Simulation summary

Formula  Symmetry  Case  Functional  Remark  Result
Co2PdNiAs2  P-62m, No. 189  -  DFT-LDA  doubtful  density of states within about 0.4 eV of the Fermi level 0.761 states/eV per atom
ordered Hf0.5Zr1.5MoN3  P-3m1, No. 164  (11-20) biaxial strain, ε = +1%  DFT-LDA  -  density of states within about 0.4 eV of the Fermi level 0.422 states/eV per atom
Hf3Nb5N8  Fmm2, No. 42  (001) biaxial strain, ε = +3%  WC  doubtful: the average over energy may be far from the value at the Fermi level itself, and can even change the other way  density of states within about 0.4 eV of the Fermi level 0.337 states/eV per atom
Co3NiSi8  R-3m, No. 166  (10-10) biaxial strain, ε = -2%  GGA-PBE  -  density of states within about 0.4 eV of the Fermi level 0.269 states/eV per atom; energy relative to the unstrained cell 9.720 meV/atom; mean in-plane stress, positive in tension -6.186 GPa
CoNi3Si8  Pmmm, No. 47  (001) biaxial strain, ε = +1.5%  GGA-PBEsol  -  density of states within about 0.4 eV of the Fermi level 0.213 states/eV per atom; energy relative to the unstrained cell 5.723 meV/atom; mean in-plane stress, positive in tension 4.664 GPa
B3N2As  C2/m  -  GFN1-xTB (tight binding)  -  density of states within about 0.4 eV of the Fermi level 0.112 states/eV per atom; shear modulus (Hill average) 77.82 GPa; Young's modulus (Hill average) 194.6 GPa
Ge5C7  Pmm2, No. 25  -  rVV10  -  density of states within about 0.4 eV of the Fermi level 0.170 states/eV per atom
InB2N3  P6_3/mmc, No. 194  -  r2SCAN+rVV10  -  density of states within about 0.4 eV of the Fermi level 0.107 states/eV per atom
filled skutterudite LaRu4P12  -  (111) biaxial strain, ε = -0.8%  GGA-PBEsol  -  density of states within about 0.4 eV of the Fermi level 0.201 states/eV per atom; energy relative to the unstrained cell 2.287 meV/atom; mean in-plane stress, positive in tension -2.950 GPa
orthorhombic WTe2  -  under uniaxial strain of -2% in the [010] direction  r2SCAN+D3(BJ)  -  density of states within about 0.4 eV of the Fermi level 0.199 states/eV per atom; energy relative to the unstrained cell 5.145 meV/atom; uniaxial stress, positive in tension -3.281 GPa
PbSiGe2  P-4m2  -2% uniaxial strain along [110]  GGA-PBEsol  -  density of states within about 0.4 eV of the Fermi level 0.155 states/eV per atom; energy relative to the unstrained cell 1.992 meV/atom; uniaxial stress, positive in tension -1.154 GPa
Rh2NiAgAl12  I4/mmm, No. 139  external pressure of 2 GPa  r2SCAN meta-GGA  -  density of states within about 0.4 eV of the Fermi level 0.321 states/eV per atom